{"formula": "Ba₂CoN₂", "sg": "I4/mmm", "case": "(001) surface plane, 6.3 Å film", "xc": "r2SCAN", "remark": "doubtful", "orbital moment of the most magnetic element [μB]": 0.105}